LDA predicts that Sc-substituted wurtzite GaN (33.3% cation-site substitution) ((0001) epitaxial film, biaxial strain of -3%, alloy modelled by one Ga₃₂Sc₁₆N₄₈ SQS, spatially uniform P reversal passing through hexagonal BN-like layers) (remark: not checked against measurements) has an activation barrier for ferroelectric switching of 507.3 meV per formula unit and an energy difference between the reversed and initial states at fixed dopant positions of 0.8 meV per formula unit.
HSE06 predicts that As substituting for O in baddeleyite-type hafnium(IV) oxide (charge 0, spin 1/2, on the O site with 3 Hf at a mean 2.08 Å, about C1 symmetry, nucleus: O with 4 Hf at 2.16 to 2.24 Å, 2.79 Å from the atom with the most spin) (remark: this charge is never the stable one) has a ¹⁷O isotropic hyperfine coupling constant of -43.2 MHz, a ¹⁷O dipolar hyperfine coupling T (A∥ = a_iso + 2T) of -10.1 MHz, a ¹⁷O NQCC of -0.51 MHz, a ηQ of 0.74, a spin density integrated over the atom's Voronoi cell of 0.077 electrons and a net s-electron spin within the atom's projector augmented-wave sphere of 0.005 electrons.
r2SCAN gives a Zn atom (neighbours O at 1.95, 1.98, 2.08 and 2.18 Å; H at 1.73 Å; nearest metal Zn at 3.06 Å; 1.73 Å from the defect) at interstitial H (charge 0; as H on metal; nearest metals Zn at 1.7 Å, Zn at 2.0 Å, Zn at 3.0 Å, Zn at 3.2 Å and In at 3.3 Å) in amorphous In-Ga-Zn-O (In:Ga:Zn = 1:1:4) (remark: a learned potential made the glass; the structure isn't a minimum in HSE06; the isotropic part lacks core polarization; this form is never the stable one in HSE06) an isotropic part of the ⁶⁷Zn hyperfine interaction of -69.1 MHz, a principal ⁶⁷Zn hyperfine coupling constant of smallest magnitude of -50.4 MHz, a ⁶⁷Zn hyperfine tensor eigenvalue of second-largest magnitude of -67.3 MHz and a principal value of A(⁶⁷Zn) with the largest magnitude of -89.7 MHz.
r2SCAN+rVV10 gives one W atom on free-standing pristine monolayer h-BN, at 4% biaxial tension (adsorbed state, relaxed) a q_Bader(W) of 0.13 e, a Hirshfeld-partitioned spin magnetization on W of 5.43 μB, a total spin moment of the cell of 6 μB, a shortest tungsten–nitrogen distance of 2.58 Å and a shortest tungsten–boron distance of 2.73 Å.
RPBE on r2SCAN geometries predicts that gallium on the molybdenum sublattice at the γus configuration for (110) slip by 1/2[11̄1] in molybdenum (space group Im3̄m) (remark: not checked against measurements) has a ΔE_seg (site adjacent to the fault plane, nearest position, negative = segregation favored) of -0.534 eV.
HSE06 predicts that Cu on Si's site in 4H-SiC (space group P63mc) (4H polytype, charge +1, spin 1, on the hexagonal site of Si, about C1 symmetry, nucleus: C with 3 Si at 1.87 to 1.90 Å and 1 Cu at 2.00 Å, 3.3 Å from the atom with the most spin) has a ¹³C Fermi contact term a of 17.9 MHz, a b(¹³C) (where A∥ = a + 2b) of 12.4 MHz, a spin density integrated over the atom's Voronoi cell of 0.265 electrons, a net s-electron spin within the atom's projector augmented-wave sphere of 0.010 electrons and a p contribution to the site's PAW-sphere spin magnetisation of 0.142 electrons.
harmonic transition-state theory on optB88-vdW//rev-vdW-DF2 gives dissociation of adsorbed CH₂C into CHC* and H* on Si-terminated t-WSi₂(112) (tetragonal) (remark: the same calculation in rev-vdW-DF2 missed its lab check on barriers) a log10 of the reverse reaction rate per site in s⁻¹ at unit coverages and 300 °C of 1.5.
r2SCAN+rVV10 gives Sr:ZrO₂ in the antipolar Pbca phase, 3.12 cation% Sr, with compensating V_O on 1.56% of O sites (on a (111) polar-phase template at -2% epitaxial strain, in its own energetically favored orientation, one Zr₃₁SrO₆₃ quasirandom configuration) (remark: not checked against measurements) a shortest cell edge in the pseudocubic setting of 5.012 Å, a middle pseudocubic lattice parameter of 5.077 Å and a largest pseudocubic lattice parameter of 5.234 Å.
r2SCAN gives the C–N complex (C_{Si}–Nᵢ) in diamond cubic elemental silicon (charge -1, Cs symmetry, local vibrational mode: the 3rd highest of 5) a kinetic energy fraction of the mode localized on a Si neighbor at 1.65 Å from the defect N of 0.38, a kinetic energy fraction of the mode localized on a Si neighbor at 1.63 Å from the defect N of 0.32, a KE(defect C)/KE(mode) of 0.13, a KE(defect N)/KE(mode) of 0.11 and a kinetic energy fraction of the mode localized on a Si neighbor at 1.94 Å from the defect C of 0.03.
r2SCAN ΔSCF on r2SCAN+rVV10 geometries gives a surface Mg atom (bonded to 4 O, and to F and C of the adsorbate; 0.1 Å above the adsorbate-free surface's top heavy atom) beside reacted CF2 (split into CO (with O from the slab, on Mg) and 2 × F (on Mg)) on bare, unpassivated (100) MgO (at a coverage of 0.71/nm²) (remark: its lab check passed, but had no case like this; its calibration, in a metal, may not carry over; other products may be lower) a Mg 2p3/2 BE (vs. E_vac of the adsorbate-free surface, one-point calibration to experiment) of 54.13 eV.
transition-state theory on HSE06-D3(BJ)//r2SCAN+rVV10 predicts that the reaction [C5H13O2Si]* + Mo(cht)(CO)3 → [C5H13O2Si]Mo(cht)(CO)2* + CO (Mo(cht)(CO)3 = tricarbonyl(cycloheptatriene)molybdenum) at a full inhibitor layer of trimethoxy(propyl)silane (bound by Si(nPr)(OMe)3 + H* → SiC5H13O2* + CH4O; 2.8 per nm²) on amorphous SiO₂ with 4.1×10¹⁴ OH/cm² (10 Pa gas pressure, 1.45 nm² cell) (remark: not checked against measurements; an unconfirmed saddle; one patch of a glass that a learned potential made; the slab has a lower form; with estimated vibrations) has an Arrhenius activation energy referenced to the adsorbed state at 250 °C of 1.90 eV, a base-10 logarithm of the unimolecular rate constant from the adsorbed state in s⁻¹ at 250 °C of -5.7, a log10 of the reverse rate constant in s⁻¹ at 250 °C of 11.0 and a log10 of the reactive sticking coefficient at 250 °C of -18.7.
transition-state theory on r2SCAN-D4//PBE0-D3(BJ) gives the gas-phase reaction Ir(EtCp)(cod) + H2O → Ir(OH)(cod) + EtCpH (cod: 1,5-cyclooctadiene) (remark: not checked against measurements; the saddle lies below the separated products; the barrier from the reactants' complex may be much higher) a log10 of the reaction frequency per molecule (s⁻¹) in 100 Pa of co-reactant at 200 °C of -11.2, a log10 of the reaction frequency per molecule (s⁻¹) in 100 Pa of co-reactant at 300 °C of -7.6 and a log10 of the reaction frequency per molecule (s⁻¹) in 100 Pa of co-reactant at 400 °C of -5.0.
PBEsol on HSE06 geometries gives La substituting for Hf in ordered Hf₀.₅Zr₀.₅O₂ (space group Pc) (polar orthorhombic phase, Hf and Zr in alternate (001) planes, charge 0, spin 1/2, about C1 symmetry, nucleus: O with 2 Hf at 2.05 to 2.13 Å and 1 Zr at 2.17 Å, 2.7 Å from the atom with the most spin) (remark: a lower, rearranged state exists; the defect's images may have set the spin's place) a ¹⁷O isotropic hyperfine coupling constant of -4.42 MHz, a ¹⁷O dipolar hyperfine coupling T (A∥ = a_iso + 2T) of -10.1 MHz, a ¹⁷O NQCC of 0.75 MHz and a spin density integrated over the atom's Voronoi cell of 0.064 electrons.
RPBE//rev-vdW-DF2 predicts that dissociation of adsorbed CH₃Br into CH₃* and Br* on Si-terminated t-MoSi₂(112) (tetragonal) (remark: not checked against measurements) has a ΔE of reaction with adsorbates at infinite separation of -2.28 eV.
r2SCAN gives an O atom (bonded to 2 In, 1 Ga and 1 Zn; 3.46 Å from the defect) at an O vacancy (charge 0; the missing O was bonded to 3 In; nearest metals In at 1.9 Å, In at 1.9 Å, In at 2.0 Å, Ga at 3.5 Å and In at 3.8 Å) in amorphous In-Ga-Zn oxide (In:Ga:Zn = 3:1:1) (remark: not checked against measurements; a learned potential made the glass; with the core hole its sign may differ) an O 1s BE shift (initial state only) vs. mean O BE of the defect-free film of 0.15 eV and an initial-state O 1s core-level binding energy shift relative to the same atom in the defect-free structure of 0.13 eV.
transition-state theory on rev-vdW-DF2//r2SCAN+rVV10 predicts that HfCl4 adsorbed on a full inhibitor layer of butanethiol (bound by BuSH + OH* → C4H9S* + H2O; 5.6 per nm²), less one molecule per cell, on native copper oxide modeled as Cu₂O(100) with 5.6 bridging OH nm⁻² (10 Pa gas pressure, 1.43 nm² cell) (remark: not checked against measurements; with estimated vibrations) has a lg θeq for molecular adsorption at 250 °C, with no reactions considered of -10.0.
LAK predicts that Heusler InPd₂Sc (cell and coordinates from the r²SCAN meta-GGA) (remark: the lattice has imaginary phonons at 295 K in one or more functionals) has a ballistic-limit conductance per cross-sectional area, current crossing the (001) plane of 0.694 ×10¹⁵ S/m², a ballistic-limit conductance per cross-sectional area, current crossing the (110) plane of 0.755 ×10¹⁵ S/m² and a ballistic-limit conductance per cross-sectional area, current crossing the (111) plane of 0.805 ×10¹⁵ S/m².
r2SCAN+rVV10 gives the band of the in-plane vibration of H bonded to three Ru (the higher in wavenumber of 2 such; one mode per cell) at the reacting site before the step Et* + H* → C2H6 (earlier: C2H6 dissociates at a bond to H) on bare (0001)-oriented Ru (slab model with a cell area of 1.0 nm²) (remark: such values missed their lab check in r2SCAN+rVV10) a harmonic vibrational frequency of 908 cm-1 and a ν̃_harm with H replaced by ²H of 643 cm-1.
ωB97M-V/SMD//B3LYP-D4 predicts that aqueous-phase scission of the silicon–oxygen bond in Si(OH)F₂-OSiH₃ (a molecular model for SiO₂) by H₂O₂ (whose oxygen–oxygen bond stays intact) (3 additional explicit waters, etchant concentration 1 mol/L, associative mechanism, alternative to the lowest-energy path located) (remark: this method missed its lab check) has a Δ‡G at 25 °C (greatest increase from the reactants or any preceding local minimum) of 69.3 kJ/mol.
transition-state theory on rev-vdW-DF2//r2SCAN+rVV10 gives the reaction [I]* + MoCl5 → Cl* + [I]MoCl4* at a full inhibitor layer of iodoethane (bound by EtI → C2H4* + I* + ½ H2; 2.7 per nm²) on bare (110) face of tungsten (10 Pa gas pressure, 1.48 nm² cell) (remark: not checked against measurements; the adsorbed precursor is ionized, so this holds only at about one per cell; the product can fall back, so it assumes a further step that takes 1 s; with estimated vibrations) a log₁₀ of the net reaction rate per surface site (s⁻¹) at 250 °C, side reactions ignored of -5.5, a log₁₀ of the net reaction rate per surface site (s⁻¹) at 400 °C, side reactions ignored of -7.6 and a log₁₀ of the net reaction rate per surface site (s⁻¹) at 550 °C, side reactions ignored of -8.9.
PBEsol on r2SCAN geometries gives an extra Ca atom in amorphous InGaZnO4 (charge +2, mean over cells) (remark: not checked against measurements; a learned potential made the glass; a lower path may be missing) a barrier to diffuse 10 Å from its lowest-energy site of 2.74 eV.
PBE0-D3(BJ)//ωB97X-D3(BJ) predicts that the OH⁺ + NiF + 2e⁻ fragmentation channel of gas-phase NiF(OH) under electron impact (remark: not checked against measurements) has a thermochemical threshold Eth(0 K) of 17.10 eV.
r2SCAN gives an O atom (neighbours Zn at 1.89 Å (which has 3 O), Zn at 2.03 Å (4 O), Zn at 2.05 Å (4 O), In at 2.08 Å (5 O); 3.24 Å from the defect) at an O vacancy (charge +1; the missing O was bonded to 1 In, 1 Ga and 2 Zn; nearest metals Zn at 1.8 Å, Zn at 1.8 Å, In at 2.6 Å, Ga at 2.9 Å and Zn at 3.5 Å) in amorphous In-Ga-Zn-O (In:Ga:Zn = 5:1:6) (remark: not checked against measurements; a learned potential made the glass; it may ionize in a larger cell; this form is never the stable one in HSE06) a ¹⁷O isotropic hyperfine coupling constant of -38.2 MHz, a principal ¹⁷O hyperfine coupling constant of smallest magnitude of -32.6 MHz, a principal value of A(¹⁷O) with the second-largest magnitude of -32.8 MHz and a largest-magnitude ¹⁷O A-tensor principal component of -49.2 MHz.
scalar-relativistic MP2 gives an isolated pair of neutral Ne and Cd atoms (lowest electronic state found, head-on collision, by centre-of-mass energy) (remark: not checked against measurements) a distance of closest approach at 1 eV of 2.136 Å, a distance of closest approach at 3 eV of 1.808 Å, a distance of closest approach at 10 eV of 1.495 Å, a distance of closest approach at 30 eV of 1.240 Å, a distance of closest approach at 100 eV of 0.965 Å and a distance of closest approach at 300 eV of 0.714 Å.
r2SCAN-D4//PBE0-D3(BJ) gives the gas-phase reaction Al(N(CH3)2)Cl2 → AlCl2 + N(CH3)2 (remark: not checked against measurements) a ΔH_rxn at 298 K of 359.4 kJ/mol.
ωB97M-V without VV10//ωB97X-D3(BJ) gives gaseous Pt(O2CH) (name: (formato)platinum) a net dipole moment of 1.52 D.
TASK gives H_i in the interfacial region of Si₄O₅N₂ on Si(001) (Δz = 1.3 Å into Si from interface 1, 1 Si bonded in the +1 state, 1 Si in the -1 state) (remark: one site in one model; one charge is only metastable; includes a wider rearrangement of the stack; a lower state of another sort isn't counted; not converged with the cell's size; its depth differs with its charge; the same calculation in HSE06 missed its lab check) an energy of the 0/-1 charge transition level above the valence-band maximum of silicon of -0.33 eV.
rev-vdW-DF2 gives the surface reaction TaF₄(a) → TaF₃(a) + F(a) on the N termination of ε-TaN(101̄1) (remark: this method missed its lab check) an activation energy from the adsorbed reactant of 0.46 eV.
HSE06 predicts that a near-interface O vacancy with 2 N substituted for 2 O beside it, for amorphous HfO₂ on amorphous InGa₃Zn₂O₈ (z = 0.7 Å into amorphous InGa₃Zn₂O₈, with z = 0 at interface 1) (remark: one site in one model; the defect moves or rebonds away from this site) has a total spin magnetization in charge state +1 of 1 μB and a maximum on-site spin moment from Hirshfeld partitioning, on N, charge state +1 of 0.77 μB.
PBEsol ΔSCF on HSE06 geometries gives a Ga atom (bonded to 4 N at 1.95 to 1.96 Å; 1.0 Å into the GaN from the interface at the Ga face (0001) of GaN) in a stack of epitaxial Al₀.₂₅Ga₀.₇₅N on GaN(0001) with no misfit strain relaxation (remark: atoms' shifts narrowly missed their lab check; one small model of the interface; the alloy is an ordered stand-in) a Ga 2p BE shift (reference: mean peak position inside the GaN) of 0.06 eV, an initial-state contribution to the Ga 2p core-level shift relative to the mean line inside the GaN of 0.05 eV and a total minus initial-state Ga 2p core-level shift (both relative to the mean line inside the GaN) of 0.01 eV.
r2SCAN predicts that the interstitial-substitutional N-P pair (P on the Cu site) in copper (space group Fm3̄m) (108-atom host supercell, defects separated by 1.67 Å, no host atom adjacent to both, 4 copper atoms next to the nitrogen) has a relaxation volume change ΔV_rel on pairing of -0.3 Å^3, a maximum displacement d_max of the host atoms of 0.13 Å, a N Bader charge of -1.55 e, a closest N-Cu contact of 1.99 Å, a P Bader charge of 0.43 e and a closest P-Cu contact of 2.25 Å.
r2SCAN predicts that an O atom (bonded to 3 Ga; 3.64 Å from the defect) at interstitial H (charge +1; as a hydroxyl; nearest metals Ga at 2.4 Å, In at 2.4 Å, Zn at 2.5 Å, Ga at 2.6 Å and Ga at 2.9 Å) in amorphous In-Ga-Zn-O (In:Ga:Zn = 2:3:1) (remark: not checked against measurements; a learned potential made the glass; without the cell's charged background, about 0.2 eV higher per unit of positive charge; with the core hole its sign may differ) has an O 1s BE shift (initial state only) vs. mean O BE of the defect-free film of 0.00 eV and an initial-state O 1s core-level binding energy shift relative to the same atom in the defect-free structure of 0.03 eV.